DFT results

Compound  Case  Theory  Remark  Result
pristine RuAl(110)  surface Ru atom (bonded to 6 Al and 4 Ru, and to Si and Cl of the adsorbate; 0.2 Å above the adsorbate-free surface's top heavy atom; one of 2 alike) beside reacted SiMe2Cl2 (split into C2H6Si (on Ru) and 2 × Cl (on Al and Ru)), θ = 1.00 nm⁻²  PBEsol ΔSCF on r2SCAN+rVV10 geometries  its lab check passed, but had no case like this; its calibration, in a metal, may not carry over; other products may be lower  Ru 3d5/2 BE (vs. E_F, one-point calibration to experiment) 278.95 eV
Ru(0001) slab with an ordered (2×2) overlayer of O adatoms in threefold hcp positions (¼ monolayer)  surface Ru atom (bonded to H and 9 Ru; 1.2 Å below the adsorbate-free surface's top heavy atom; one of 2 alike) beside reacted SiH3 (split into SiH2 (on O and Ru) and H (on Ru)), θ = 0.99 nm⁻²  RPBE ΔSCF on r2SCAN+rVV10 geometries  its lab check passed, but had no case like this; other products may be lower  Ru 3d5/2 BE (vs. E_F, one-point calibration to experiment) 279.60 eV; Ru 3d5/2 BE shift from the substrate signal -0.40 eV